RPBE//rev-vdW-DF2 predicts that dissociation of adsorbed Co(CH3C(O)CHC(CH2)O)(acetylacetonate)2 into adsorbed Co(acetylacetonate)2 and adsorbed CH3C(O)CHC(CH2)O on the (0001) surface of cobalt (acac: acetylacetonate) (remark: this method puts whole depositions too far uphill) has a surface reaction energy ΔE, each adsorbate in its own cell of 0.19 eV.
rev-vdW-DF2//r2SCAN+rVV10 gives the etch step *ReCl2 + *Cl → ReCl3(g) (the Re is an adatom, and takes Cl from the terrace) on Re(0001) with 3.8×10¹⁴ cm⁻² Cl adsorbed on the terrace (A = 1.05 nm² per surface cell) (remark: not checked against measurements; the open-shell product is less sure) a reaction energy with the separated products as the final state of 6.26 eV and an E_des of the gaseous product of 5.49 eV.
r2SCAN+rVV10 gives the reaction Si-O + H2S → Si-SH + H-O of one molecule with one Si-O bond in SiOCN glass (H atomic fraction 11%, model stoichiometry Si40O40N18C10H14) (for one 1.63 Å Si–O bond chosen for its low-energy transition state, attacked Si coordinated by 4 O, leaving O by 2 Si, Si–O–Si angle 156°) (remark: this method missed its lab check on reaction energies; the glass is a bond-switching model) an energy change on reaction, starting from the free gas and the gas-free glass (negative when favoured) of 0.19 eV.
optB88-vdW//rev-vdW-DF2 gives the reaction Al(C2H5)F* → AlF* + C2H5* on Al/Ru-terminated RuAl(110) (remark: this method puts whole depositions too far uphill) a surface reaction energy ΔE, each adsorbate in its own cell of -0.24 eV.
r2SCAN+rVV10 gives the reaction La-O + HF → La-F + H-O of one molecule with one La-O bond in La2Hf2O7 with an amorphous structure (at one typical 2.55 Å bond of the attacked LaO8 unit, leaving-group O attached to 1 Hf and 3 La, its other bonds at 90°, 102° and 103° to this one) (remark: this method missed its lab check on reaction energies; a learned potential made the glass; other bonds change too; the search is unsure in glasses with a metal; the molecule falls apart with no barrier; the attacked bond doesn't fully break) an energy change on reaction, starting from the free gas and the gas-free glass (negative when favoured) of -0.49 eV.
rev-vdW-DF2//r2SCAN+rVV10 predicts that the ligand transfer Cl* + Hhfac → hfac* + HCl, which hands hfac to a top Ga atom (originally bonded to 3 N and 2 Cl) on GaN(0001) with 75 % Cl coverage relative to top-layer Ga (A = 1.05 nm² per surface cell) (remark: not checked against measurements; other bonds change too; the polar slab has an unscreened field) has a ΔE_rxn (separated reactants → separated products) of 0.75 eV and a reaction energy with products still adsorbed, relative to the separated reactants of 0.90 eV.
RPBE//r2SCAN+rVV10 predicts that the reaction O-GaMe2* + glycol → O-GaMe(OCH2CH2OH)* + CH4 (co-reactant's ligand exchange; following O-H* + GaMe3 → O-GaMe2* + CH4; the grafted Ga is bonded to one O and one OH of the surface) on low-cristobalite SiO2(101) carrying 4.9 single (Q³) SiOH groups per 100 Å² (lateral cell size 1.63 nm²) (remark: not checked against measurements) has a ΔE_rxn (separated reactants → separated products) of -0.72 eV, an energy of reaction ΔEr at the most favourable site studied (reactants and products both separated) of -1.07 eV, a relative energy of the adsorbed product state before desorption (separated reactants = 0) of -0.54 eV and a gaseous product desorption energy of -0.18 eV.
RPBE//rev-vdW-DF2 predicts that the reaction Al(N(CH3)2)(iPr-amd)* → Al(N(CH3)2)* + iPr-amd* on Al-terminated NiAl(100) (iPr-amd: N,N'-diisopropylacetamidinate) (remark: this method puts whole depositions too far uphill) has a surface reaction energy ΔE, each adsorbate in its own cell of -0.88 eV.
r2SCAN+rVV10//rev-vdW-DF2 predicts that H2 dissociation (H2* → 2 H*) on Ru(0001) with 6.9 preadsorbed CH3 per nm² (lateral cell area: 1.02 nm²) (remark: not checked against measurements) has a surface reaction energy ΔE, each adsorbate in its own cell of -0.44 eV.
r2SCAN+rVV10//rev-vdW-DF2 gives the reaction [CH3][N]1[SiH2]2[N]([CH3])[C]12[CH3]* → [CH3][N]1[SiH]2[N]([CH3])[C]12[CH3]* + H* on Ni/Si-terminated NiSi(010) (axes b < a < c) (remark: not checked against measurements; a bond is so stretched that an adsorbate may be little more than its pieces; a pose with a barely broken bond is lower) a surface reaction energy ΔE, each adsorbate in its own cell of -0.51 eV.
RPBE//rev-vdW-DF2 gives the reaction CH2CNCH* → CH2CN* + CH* on Co/Si-terminated CoSi2(110) (remark: not checked against measurements) a surface reaction energy ΔE, each adsorbate in its own cell of -0.16 eV.
rev-vdW-DF2 on r2SCAN+rVV10 geometries predicts that the reaction Si-O + NH3 → Si-NH2 + H-O of one molecule with one Si-O bond in Y2Si2O7 with an amorphous structure (one representative site: d(Si–O) = 1.64 Å, attacked Si neighbors 4 O, leaving O neighbors 2 Si + 1 Y, ∠Si–O–X = 101°, 121° from this bond) (remark: the same calculation in r2SCAN+rVV10 missed its lab check on reaction energies; a learned potential made the glass; other bonds change too; the search is unsure in glasses with a metal; includes a lasting rearrangement of the glass) has an energy change on reaction, starting from the free gas and the gas-free glass (negative when favoured) of 1.62 eV.
r2SCAN+rVV10 predicts that the reaction Al-O + HF → Al-F + H-O of one molecule with one Al-O bond in MgAl2O4 with an amorphous structure (mean value for 3 representative bonds) (remark: this method missed its lab check on reaction energies; a learned potential made the glass; the search is unsure in glasses with a metal; many such bonds gave no path; at some sites the attacked bond doesn't fully break; at some sites it includes a lasting rearrangement of the glass) has an energy change on reaction, starting from the free gas and the gas-free glass (negative when favoured) of -0.48 eV.
r2SCAN on r2SCAN+rVV10 geometries gives the reaction Ge-S + H2 → Ge-H + H-S of one molecule with one Ge-S bond in GeS2 with an amorphous structure (at a typical Ge–S–Ge linkage of 106°, breaking bond 2.22 Å, target Ge bonded to 4 S, leaving S to 2 Ge) (remark: the same calculation in r2SCAN+rVV10 missed its lab check on reaction energies; a learned potential made the glass) an energy change on reaction, starting from the free gas and the gas-free glass (negative when favoured) of 0.49 eV.
RPBE//r2SCAN+rVV10 gives the reaction N-Si(SiCl3)Cl2* + NH2 → N-Si(SiCl3)Cl(NH2)* + Cl (ligand's substitution by a radical; following N-H* + Si2Cl6 → N-Si(SiCl3)Cl2* + HCl; the grafted Si is bonded to one NH of the surface; SiCl3 = trichlorosilyl) on β-Si3N4(0001) functionalized with 6.0 NH2 and 6.0 NH per square nanometer (lateral cell size 1.50 nm²) (remark: not checked against measurements) a ΔE_rxn (separated reactants → separated products) of 0.09 eV.
RPBE//rev-vdW-DF2 predicts that the step with initial state cyclo[CCHCH(O)CHCH]* and final state CHCCHCHCHO* on Pt (111) (remark: not checked against measurements) has a surface reaction energy ΔE, each adsorbate in its own cell of -0.55 eV.
rev-vdW-DF2 gives CH3CH2CH2CH3* → CH3CH2CH2CH2* + H* on Al/Cu-terminated η2-CuAl(001) (axes b < c < a) (remark: not checked against measurements) a surface reaction energy ΔE, each adsorbate in its own cell of -0.02 eV.
RPBE//rev-vdW-DF2 predicts that SiHCl3* dissociation to SiCl3* + H* on the (100) face of Ni-terminated δ-Ni2Si, axes chosen so that b < a < c, carrying 13.4 Si per nm² (lateral cell area: 1.05 nm²) (remark: not checked against measurements; the surface itself rearranges) has a surface reaction energy ΔE, each adsorbate in its own cell of -1.27 eV.
rev-vdW-DF2 predicts that the reaction ZrI* → Zr* + I* on Al-terminated D023-ZrAl3(110) (remark: this method puts whole depositions too far uphill) has a surface reaction energy ΔE, each adsorbate in its own cell of 0.62 eV.
r2SCAN+rVV10//rev-vdW-DF2 predicts that the reaction Ir(EtCp)(chd)* + O* → Ir(cyclo[CH2CHCHCHCHCH])(EtCp)* + OH* on Ir(100) (chd: 1,3-cyclohexadiene) (remark: this method puts whole depositions too far uphill; an adsorbed state has a lower form, perhaps behind a barrier; an adsorbate's ring lies on the surface, and has nearly left its metal) has a surface reaction energy ΔE, each adsorbate in its own cell of -4.46 eV.
r2SCAN on r2SCAN+rVV10 geometries predicts that the reaction Si-N + CH3OH → Si-OCH3 + H-N of one molecule with one Si-N bond in SiBCN glass (H atomic fraction 8%, model stoichiometry Si28B24N54C8H10) (local geometry of one site picked for low-energy transition and final states: 1.84 Å bond from the attacked Si (4 N ligands) to the leaving N (bound to 3 Si, angles to the bond 108° and 129°)) (remark: the same calculation in r2SCAN+rVV10 missed its lab check on reaction energies; the glass is a bond-switching model; this glass's gap and easiest reactions may be those of defects) has an energy change on reaction, starting from the free gas and the gas-free glass (negative when favoured) of -1.87 eV.
RPBE//rev-vdW-DF2 predicts that Al(N(CH3)2)2Cl* → Al(N(CH3)2)2* + Cl* on the Al-terminated Ni2Al3(10-11) surface (remark: this method puts whole depositions too far uphill) has a surface reaction energy ΔE, each adsorbate in its own cell of 0.30 eV.
r2SCAN+rVV10//rev-vdW-DF2 predicts that the reaction Ti(CH3CH(CH3)O)3* → Ti(CH3CH(CH3)O)2* + CH3CH(CH3)O* on Si/Ti-terminated C54-TiSi2(131) (axes a < b < c) (remark: this method puts whole depositions too far uphill) has a surface reaction energy ΔE, each adsorbate in its own cell of 0.28 eV.
r2SCAN on r2SCAN+rVV10 geometries gives the reaction In-O + CH3OH → In-OCH3 + H-O of one molecule with one In-O bond in amorphous In2O3 (at one 2.24 Å bond picked for a low transition state, with the attacked In bonded to 5 O, and the leaving O to 4 In at angles of 97°, 101° and 135° to the bond) (remark: the same calculation in r2SCAN+rVV10 missed its lab check on reaction energies; a learned potential made the glass; other bonds change too; the search is unsure in glasses with a metal; the molecule falls apart with no barrier) an energy change on reaction, starting from the free gas and the gas-free glass (negative when favoured) of 2.19 eV.